compound & symmetry & system & theory & remark & result \\
\hline
Li$_2$FeTe$_2$ & P$\bar{4}$m2 & (001)-plane biaxial strain: -0.5% & DFT (LDA) & not the ground state & magnetic moment 0.79 μ_B/atom \\
Sb$_{10}$Se$_3$ & R$\bar{3}$m & fixed Sb$_{10}$Te$_3$ cell & vdW-DF-C09 & - & theoretical band gap 0.00 eV \\
KNaH4N2 & Pm & at 1.5 GPa & PW91 & - & m$_h$* (harmonic average over directions) 1.137 m0 \\
Sb2STe2 & - & sheet & PBE0@PBE & - & IP 5.93 eV \\